Calculated properties

B at a Σ = 11 (332)[1-10] symmetric tilt GB in body-centred cubic W, solute coverage of one atom per 0.94 nm²
functional: PBEsol
remark: the same calculation in r2SCAN missed its lab check
segregation energy from an interstitial site in bulk W (negative if bound) (most stable site): -2.93 eV